Simulation summary

When an As_Ge center in ordered PtGe0.5Si0.5 (P21/m) (As doping level: 12.5%) is calculated with GGA-PBE, the lattice constant a is 5.740 Å, the lattice constant b is 3.689 Å, the lattice constant c is 6.134 Å, the mean distance from the doped site to its 8 nearest neighbours is 2.749 Å and the change in volume per atom is 0.527 %. When InGaAlN3 (P21) is calculated with GGA-PBEsol, the lattice constant a is 5.659 Å, the lattice constant b is 5.273 Å, the lattice constant c is 5.663 Å, the density is 5.747 g/cm³, the mean distance to the nearest neighbour is 1.944 Å and the β of the conventional cell is 119.9 °. We ran GGA-PBEsol on a Sc_Nb center in ZrNbO4 (P-4m2) (-2.4% biaxial strain in the (001) plane, 1/4 doping) and found that its lattice constant a is 3.473 Å, its lattice constant c is 5.183 Å, its mean distance from the doped site to its 8 nearest neighbours is 2.210 Å and its change in volume per atom is 1.030 %. We ran PBE+D3(BJ) on Pt2SSe2Te (P3m1) and found that its lattice constant a is 3.806 Å, its lattice constant c is 9.591 Å, its density is 9.768 g/cm³, its mean distance to the nearest neighbour is 2.532 Å and its mean spacing of the layers is 9.591 Å. When rock-salt ZrN (Fm-3m) is calculated with GGA-PBEsol, the lattice constant a is 4.555 Å, the density is 7.397 g/cm³, the mean distance to the nearest neighbour is 2.277 Å and the mean distance from N to its 6 nearest neighbours is 2.277 Å. Experiment gives it a = 4.56 Å (cubic, 298 K) and a density of 7.18 g/cm³. We ran GGA-PBE on vanadium substituting for Zr (site 2 of 2) in ordered Hf0.25Zr0.75O2 (Pmm2) (1 of 12 replaced) and found that its lattice constant a is 3.577 Å, its lattice constant b is 7.277 Å, its lattice constant c is 5.310 Å, its mean distance from the doped site to its 4 nearest neighbours is 1.854 Å and its change in volume per atom is 0.092 %. We ran GGA-PBE on ordered Ta0.5Nb0.5P (P-6m2) and found that its lattice constant a is 3.325 Å, its lattice constant c is 6.677 Å, its density is 8.721 g/cm³, its mean distance to the nearest neighbour is 2.543 Å and its shortest distance between two atoms is 2.542 Å. We ran GGA-PBEsol on a Ca_La center in Ir2La (Fd-3m) (1 of 8 replaced) and found that its lattice constant a is 7.626 Å, its mean distance from the doped site to its 16 nearest neighbours is 3.178 Å and its change in volume per atom is -0.557 %. We ran GGA-PBEsol on Al3Co3Ti2 (R3m) and found that its lattice constant a is 2.753 Å, its lattice constant c is 50.66 Å, its density is 5.297 g/cm³, its mean distance to the nearest neighbour is 2.568 Å and its shortest distance between two atoms is 2.421 Å. When molybdenum diphosphide (P63/mmc) is calculated with GGA-PBE, the lattice constant a is 3.364 Å and the lattice constant c is 10.14 Å. When Ga substituting for Si in hexagonal diamond Si (P63/mmc) (2.78% Ga) is calculated with GGA-PBEsol, the lattice constant a is 3.829 Å, the lattice constant c is 6.359 Å and the change in volume per atom is 0.384 %. We ran GGA-PBE on SnTiMn2O6 (R3) and found that its lattice constant a is 5.285 Å and its lattice constant c is 14.47 Å. We ran GGA-PBE on In2GaAs2Sb (P3m1) and found that its lattice constant a is 4.383 Å and its lattice constant c is 10.80 Å. We ran GGA-PBEsol on a Hf_W center in body-centered cubic wolfram (1 of 32 replaced) and found that its lattice constant a is 3.162 Å, its mean distance from the doped site to its 8 nearest neighbours is 2.776 Å and its change in volume per atom is 0.715 %. We ran GGA-PBEsol on a Se_C center in Ti2CN (P4/mmm) (1 of 8 replaced) and found that its lattice constant a is 3.049 Å, its lattice constant c is 4.312 Å, its mean distance from the doped site to its 6 nearest neighbours is 2.343 Å and its change in volume per atom is 4.595 %. When N substituting for O (next to 1 Mg and 3 Zn) in MgZnO2 (P3m1) (5.56% N) is calculated with r2SCAN meta-GGA, the lattice constant a is 3.277 Å, the lattice constant c is 5.097 Å, the mean distance from the doped site to its 4 nearest neighbours is 2.002 Å and the change in volume per atom is 0.336 %. We ran GGA-PBE on an Al_Zn center (site 4 of 4) in Zn4CuMgO6 (P3m1) (Al doping level: 8.33%) and found that its lattice constant a is 3.275 Å, its lattice constant c is 15.79 Å, its mean distance from the doped site to its 4 nearest neighbours is 1.816 Å and its change in volume per atom is -0.339 %. We ran PBE+D3(BJ) on an Al_Sn center in SnPbI4 (R-3m) (1 of 4 replaced) and found that its lattice constant a is 4.469 Å, its lattice constant c is 41.90 Å, its mean distance from the doped site to its 6 nearest neighbours is 2.969 Å and its change in volume per atom is -2.084 %. When Li2Fe3VO8 (P63mc) is calculated with GGA-PBEsol (remark: doubtful), the lattice constant a is 5.573 Å and the lattice constant c is 9.223 Å. We ran DFT-LDA on Tl4GeSnF12 (P-3m1) and found that its lattice constant a is 5.796 Å and its lattice constant c is 9.270 Å. When a Si_In center (site 1 of 5) in AlIn5N6 (P3m1) (1 of 15 replaced) is calculated with GGA-PBE, the lattice constant a is 3.471 Å, the lattice constant c is 16.98 Å, the mean distance from the doped site to its 4 nearest neighbours is 1.802 Å and the change in volume per atom is -2.649 %. We ran PBE+D3(BJ) on Sn3S4Se2 (Cm) and found that its lattice constant a is 19.34 Å, its lattice constant b is 3.727 Å, its lattice constant c is 5.884 Å, its density is 5.030 g/cm³, its mean distance to the nearest neighbour is 2.614 Å and its β of the conventional cell is 90.03 °. We ran GGA-PBE on a N_O center in Mg3O2Se (P-3m1) (1 of 8 replaced) and found that its lattice constant a is 3.258 Å, its lattice constant c is 8.426 Å, its mean distance from the doped site to its 6 nearest neighbours is 2.160 Å and its change in volume per atom is -1.091 %. We ran GGA-PBEsol on cubic Ag2O (Pn-3m) and found that its lattice constant a is 4.716 Å. When it is measured, a = 4.734 Å (cuprite type).